Task: estimate the DFT-r2SCAN result for monoclinic Mg2O8Sn3 in C2/m.
Answer: avg. distance from Sn to its 6 NNs 2.076 Å

Q: What does DFT-r2SCAN give for monoclinic stannic oxide in C2/m?
A: The avg. distance from Sn to its 6 NNs is 2.072 Å.

Q: What does DFT-r2SCAN give for monoclinic Se6Sn5 in C2/m?
A: The avg. distance from Sn to its 6 NNs is 2.929 Å.

Q: What does DFT-HSE06 give for orthorhombic O8Sn3Ti in C222?
A: The avg. distance from Sn to its 6 NNs is 2.052 Å.